DFT results

| Crystal | Symmetry | Functional | Mean interband ε2 from 800 to 2500 nm |
|---|---|---|---|
| Ag3Au4Ga | I4/mmm | r2SCAN | 42 |